{"formula": "MgZn2Se3", "sg": "Cc", "xc": "r²SCAN", "isochoric specific heat at 298 K [J/(g K)]": 0.358}
{"formula": "AgHg2PO4", "sg": "No. 55", "xc": "r²SCAN", "isochoric specific heat at 298 K [J/(g K)]": 0.252}
{"formula": "half-Heusler FeZrTe", "xc": "r²SCAN", "isochoric specific heat at 298 K [J/(g K)]": 0.253}
{"formula": "BiAlTeO6", "sg": "No. 149", "xc": "r²SCAN", "isochoric specific heat at 298 K [J/(g K)]": 0.354}
{"formula": "Al4As2O9", "sg": "No. 55", "xc": "r²SCAN", "isochoric specific heat at 298 K [J/(g K)]": 0.628}
{"formula": "Ba2V2O7", "sg": "P-1", "xc": "r²SCAN", "isochoric specific heat at 298 K [J/(g K)]": 0.429}
{"formula": "LiFeP2O7", "sg": "P21", "xc": "r²SCAN+U", "isochoric specific heat at 298 K [J/(g K)]": 0.742}
{"formula": "SiAs4Se8", "sg": "No. 216", "xc": "r²SCAN+rVV10", "isochoric specific heat at 298 K [J/(g K)]": 0.320}
{"formula": "Ca3(BO3)P", "sg": "P63/mmc", "xc": "r²SCAN", "isochoric specific heat at 298 K [J/(g K)]": 0.718}
{"formula": "Sr2GeO4", "sg": "Fddd", "xc": "r²SCAN", "isochoric specific heat at 298 K [J/(g K)]": 0.447}
{"formula": "Na2Dy2B2TeO10", "sg": "No. 14", "xc": "r²SCAN", "isochoric specific heat at 298 K [J/(g K)]": 0.437}
{"formula": "Ba3Ga2N4", "sg": "Pnna", "xc": "r²SCAN", "isochoric specific heat at 298 K [J/(g K)]": 0.314}
{"formula": "Nb2RuPtSn2", "sg": "No. 122", "xc": "r²SCAN", "isochoric specific heat at 298 K [J/(g K)]": 0.196}
{"formula": "BaYAuTe3", "sg": "P21/m", "xc": "r²SCAN+rVV10", "isochoric specific heat at 298 K [J/(g K)]": 0.182}
{"formula": "TaCl4F", "sg": "I-4", "xc": "r²SCAN+rVV10", "isochoric specific heat at 298 K [J/(g K)]": 0.393}
{"formula": "BaCu(TeO3)2", "sg": "No. 15", "xc": "r²SCAN", "isochoric specific heat at 298 K [J/(g K)]": 0.361}
{"formula": "Ba3V4O13", "sg": "No. 15", "xc": "r²SCAN", "isochoric specific heat at 298 K [J/(g K)]": 0.455}
{"formula": "Rb2CoS2", "sg": "No. 72", "xc": "r²SCAN+rVV10", "isochoric specific heat at 298 K [J/(g K)]": 0.402}
{"formula": "Ag2MgSnSe4", "sg": "No. 121", "xc": "r²SCAN+rVV10", "isochoric specific heat at 298 K [J/(g K)]": 0.282}
{"formula": "PbCuAsO4", "sg": "No. 2", "xc": "r²SCAN", "isochoric specific heat at 298 K [J/(g K)]": 0.330}
{"formula": "KCr5S8", "sg": "No. 12", "xc": "r²SCAN", "isochoric specific heat at 298 K [J/(g K)]": 0.556}
{"formula": "MgBe2As2", "sg": "No. 164", "xc": "r²SCAN", "isochoric specific heat at 298 K [J/(g K)]": 0.552}
{"formula": "Ca2BiSbO6", "sg": "No. 146", "xc": "r²SCAN", "isochoric specific heat at 298 K [J/(g K)]": 0.400}
{"formula": "Rb2CoF4", "sg": "No. 139", "xc": "r²SCAN+U", "isochoric specific heat at 298 K [J/(g K)]": 0.522}
{"formula": "GeF2", "sg": "No. 19", "xc": "r²SCAN+rVV10", "isochoric specific heat at 298 K [J/(g K)]": 0.601}
{"formula": "K2BaTa2O7", "sg": "No. 139", "xc": "r²SCAN", "isochoric specific heat at 298 K [J/(g K)]": 0.355}
{"formula": "As2Te2S", "sg": "No. 166", "xc": "r²SCAN+rVV10", "isochoric specific heat at 298 K [J/(g K)]": 0.276}
{"formula": "Fe3VSe4", "sg": "P-4", "xc": "r²SCAN", "isochoric specific heat at 298 K [J/(g K)]": 0.346}
{"formula": "CeSe2S", "sg": "No. 11", "xc": "r²SCAN+rVV10", "isochoric specific heat at 298 K [J/(g K)]": 0.286}
{"formula": "InAsO4", "sg": "Pnma", "xc": "r²SCAN", "isochoric specific heat at 298 K [J/(g K)]": 0.430}
{"formula": "LaAu2(SO4)4", "sg": "C2/m", "xc": "r²SCAN", "isochoric specific heat at 298 K [J/(g K)]": 0.407}
{"formula": "Mg3Ni3MnO8", "sg": "No. 166", "xc": "r²SCAN+U", "isochoric specific heat at 298 K [J/(g K)]": 0.649}